Computed values

We ran r2SCAN meta-GGA on trigonal SrMg2InSn2 in P-3m1, #164 and found that its intensity reflection coefficient at 450 nm is 65 %, its intensity reflection coefficient at 550 nm is 67 %, its intensity reflection coefficient at 633 nm is 66 % and its intensity reflection coefficient at 650 nm is 65 %.
When cubic ScMgRuCu in F-43m, #216 is calculated with r2SCAN meta-GGA, the intensity reflection coefficient at 450 nm is 48 %, the intensity reflection coefficient at 550 nm is 54 %, the intensity reflection coefficient at 633 nm is 57 % and the intensity reflection coefficient at 650 nm is 57 %.
We ran r2SCAN meta-GGA on tetragonal Ba2Zn4GaAl3 in P-4m2, #115 and found that its intensity reflection coefficient at 450 nm is 55 %, its intensity reflection coefficient at 550 nm is 54 %, its intensity reflection coefficient at 633 nm is 55 % and its intensity reflection coefficient at 650 nm is 55 %.
When orthorhombic ScNiIrZn in Pmmm, #47 is calculated with r2SCAN meta-GGA, the intensity reflection coefficient at 450 nm is 51 %, the intensity reflection coefficient at 550 nm is 65 %, the intensity reflection coefficient at 633 nm is 67 % and the intensity reflection coefficient at 650 nm is 67 %.
We ran r2SCAN+rVV10 on Pt2Te3Se in C2/m and found that its intensity reflection coefficient at 450 nm is 62 %, its intensity reflection coefficient at 550 nm is 60 %, its intensity reflection coefficient at 633 nm is 59 % and its intensity reflection coefficient at 650 nm is 59 %.
When tetragonal TlAuS2 in P4/mbm, #127 is calculated with r2SCAN+rVV10, the intensity reflection coefficient at 450 nm is 35 %, the intensity reflection coefficient at 550 nm is 37 %, the intensity reflection coefficient at 633 nm is 37 % and the intensity reflection coefficient at 650 nm is 37 %.
We ran r2SCAN meta-GGA on orthorhombic RhZn2 in Cmcm, #63 and found that its intensity reflection coefficient at 450 nm is 51 %, its intensity reflection coefficient at 550 nm is 54 %, its intensity reflection coefficient at 633 nm is 57 % and its intensity reflection coefficient at 650 nm is 58 %.
We ran r2SCAN meta-GGA on tetragonal La12YAl3 in P4/mmm, #123 and found that its intensity reflection coefficient at 450 nm is 68 %, its intensity reflection coefficient at 550 nm is 71 %, its intensity reflection coefficient at 633 nm is 70 % and its intensity reflection coefficient at 650 nm is 70 %.